First-principles data

Q: What does r2SCAN give for Co8InGaAl6 (space group Fmmm, orthorhombic)?
A: The calculated density is 7.224 g/cm3, the average nearest-neighbour interatomic distance is 2.445 Å, the a is 5.732 Å, the length of lattice vector b is 8.107 Å, the c-axis lattice parameter is 16.18 Å and the mean separation ⟨d⟩ between gallium and its 8 closest neighbors is 2.496 Å.